With ωB97X-D3(BJ), we obtain for the reactant complex of the gas-phase ligand exchange MoH2Cl2 + BH3 → MoH3Cl + BH2Cl (triplet) a S − ΣS(free reactants) at 298 K, 1 bar of -147.0 J/(mol K), a Mo···B separation in the additional bonding contact between the reactants of 2.18 angstrom, a MBO(Mo–B) for the additional bond between reactants 1 and 2 of 0.59, a Mo···H separation in the additional bonding contact between the reactants of 2.26 angstrom, a MBO(Mo–H) for the additional bond between reactants 1 and 2 of 0.14 and a H···B separation in the additional bonding contact between the reactants of 1.28 angstrom. With ωB97X-D3(BJ), we obtain for the product complex of the gas-phase ligand exchange Ni(tmeda)Cl2 + AlI3 → Ni(tmeda)ClI + AlClI2 (triplet; tmeda: tetramethylethylenediamine) a S − ΣS(free reactants) at 298 K, 1 bar of -192.5 J/(mol K), a Cl···Al separation in the additional bonding contact between the reactants of 2.19 angstrom, a MBO(Cl–Al) for the additional bond between reactants 1 and 2 of 0.87, a q_Hirshfeld (first reactant fragment) of 0.41 e and an excess of spin-up over spin-down electrons on the first reactant's atoms of 1.84. Calculations on the product complex of the gas-phase ligand exchange TiHCpCl2 + SiH4 → TiH2CpCl + SiH3Cl (2S+1 = 1) with ωB97X-D3(BJ) yield a S − ΣS(free reactants) at 298 K, 1 bar of -149.9 J/(mol K), a Ti···Si separation in the additional bonding contact between the reactants of 2.66 angstrom, a MBO(Ti–Si) for the additional bond between reactants 1 and 2 of 0.48, a Ti···H separation in the additional bonding contact between the reactants of 1.76 angstrom, a MBO(Ti–H) for the additional bond between reactants 1 and 2 of 0.41 and a q_Hirshfeld (first reactant fragment) of -0.03 e. With ωB97X-D3(BJ), we obtain for the reactant complex (RC) for Ti(CH3)Cl3 + (CH3)2NNH2 → Ti(CH3N(CH3)NH)(CH3)Cl2 + HCl (protolysis, gas phase) (2S+1 = 1) a S − ΣS(free reactants) at 298 K, 1 bar of -190.1 J/(mol K) and a q_Hirshfeld (first reactant fragment) of -0.41 e. Calculations on the product complex of the gas-phase ligand exchange Ir(hfac)(CO)2 + AlCl3 → IrCl(CO)2 + Al(hfac)Cl2 (singlet; hfac: hexafluoroacetylacetonate) with ωB97X-D3(BJ) yield a S − ΣS(free reactants) at 298 K, 1 bar of -168.0 J/(mol K), an Ir···Cl separation in the additional bonding contact between the reactants of 2.38 angstrom, a MBO(Ir–Cl) for the additional bond between reactants 1 and 2 of 0.47 and a q_Hirshfeld (first reactant fragment) of 0.01 e. Calculations on the reactant complex (RC) for the ligand-exchange reaction Si(CH3)(OCH3)3 + Al(CH3)3 → Si(CH3)2(OCH3)2 + Al(CH3O)(CH3)2 in the gas phase (2S+1 = 1) with ωB97X-D3(BJ) yield a S − ΣS(free reactants) at 298 K, 1 bar of -188.5 J/(mol K) and a q_Hirshfeld (first reactant fragment) of 0.30 e. Calculations on the reactant complex (RC) for the ligand-exchange reaction PtCl2(CO)2 + Ga(CH3)3 → Pt(CH3)Cl(CO)2 + Ga(CH3)2Cl in the gas phase (2S+1 = 1) with ωB97X-D3(BJ) yield a S − ΣS(free reactants) at 298 K, 1 bar of -167.1 J/(mol K) and a q_Hirshfeld (first reactant fragment) of 0.25 e. With ωB97X-D3(BJ), we obtain for the encounter complex in the gas-phase protolytic reaction of PtF6 with H2O2 yielding Pt(OOH)F5 and HF (spin multiplicity 3) a S − ΣS(free reactants) at 298 K, 1 bar of -132.6 J/(mol K), a F···H separation in the additional bonding contact between the reactants of 1.42 angstrom, a MBO(F–H) for the additional bond between reactants 1 and 2 of 0.20, a q_Hirshfeld (first reactant fragment) of -0.36 e and an excess of spin-up over spin-down electrons on the first reactant's atoms of 0.99.